Simulation summary

| Crystal | Symmetry | Functional | Average Bi-site bond length (6 nearest neighbors) [Å] |
|---|---|---|---|
| Bi2ScIn3N6 | C2 | r²SCAN | 2.485 |
| TaBiS5 | Pm | PBE | 3.192 |